DFT results

2D NbOBr2 (monolayer, NbOI2 prototype) (at +2% biaxial strain, relaxed from a polar start) was studied in DFT (LDA) (remark: not checked against measurements), where its lattice constant along the metal-oxygen chain axis equals 3.890 Å, its lattice constant along the halogen-bridged axis equals 7.041 Å, its geometric thickness (between the outermost planes of atomic centers) equals 4.11 Å, its metal dimerization (long minus short metal-metal distance across the halogen bridges) equals 0.996 Å, its 2D polarisation P∥ parallel to the layer equals 142 pC/m and its Z_eff per metal atom over its polar displacement equals 9.9 e.
HF adsorbed on clean Si(100)-p(2×2) with tilted dimers, 0.8 molecules nm⁻² (1.18 nm² cell) was studied in r2SCAN+rVV10, where its mean Bader charge per added fluorine atom bonded to 1 Si equals -0.88 e and its mean F-Si bond length for added F bonded to 1 Si equals 1.610 Å.
(cyclopentadienyl)tris(dimethylamido)hafnium adsorbed on a full inhibitor layer of methanethiol (bound by MeSH + OH* → CH3S* + H2O; 3.3 per nm²) on amorphous HfO2 with 6.7 OH per nm² (1.19 nm² cell) was studied in transition-state theory on r2SCAN+rVV10 (remark: not checked against measurements; one patch of a glass that a learned potential made; with estimated vibrations), where its Arrhenius activation energy for molecular desorption (250 °C) equals 0.91 eV, its log10(ν_des / s⁻¹) for desorption of the intact molecule at 250 °C equals 19.1, its log10 k_des (k_des in s⁻¹) for desorption of the intact molecule at 150 °C equals 8.3, its log10 k_des (k_des in s⁻¹) for desorption of the intact molecule at 250 °C equals 10.3 and its log10 k_des (k_des in s⁻¹) for desorption of the intact molecule at 350 °C equals 11.7.
The reaction [CH3O3S]* + Mo(CO)6 → [CH3O3S]Mo(CO)5* + CO at a full inhibitor layer of methanesulfonic acid (bound by MeSO3H + OH* → CH3SO3* + H2O; 3.4 per nm²) on a-SiO2 (4.1 OH/nm²) (1.45 nm² cell) was studied in r2SCAN+rVV10 (remark: not checked against measurements; one patch of a glass that a learned potential made; the slab has a lower form), where its transition-state energy referenced to the reactants at infinite separation equals 0.90 eV, its ETS − EIS, with the adsorbed state as initial state (IS) equals 1.53 eV, its E(adsorbed products) − E(separated reactants) equals 0.44 eV and its overall energy change of reaction from isolated reactants to isolated products equals 0.62 eV.